DFT results

wurtzite AlN, Hf-Ca pair (Hf_Al–Ca_Al), charge -1, spin 1/2, about C1 symmetry, nucleus: Al with 4 N at 1.89 to 1.92 Å, 2.99 Å from the atom with the most spin
functional: PBEsol on HSE06 geometries
²⁷Al quadrupolar coupling constant: -1.81 MHz
Voronoi spin population of the atom: 0.096 electrons

germanium vacancy (V_Ge) in the vicinity of the Ge(001)-GeO₂ interface, 2.1 Å from interface 1 into the Ge, bonded to 4 Ge atoms
functional: TASK
remark: one site in one model; shallow levels aren't counted; the defect moves or rebonds away from this site; includes a wider rearrangement of the stack
most stable defect charge state with the Fermi energy at the top of the germanium valence band: 0.00 e
most stable charge state for a Fermi level at the Ge conduction-band edge: -2 e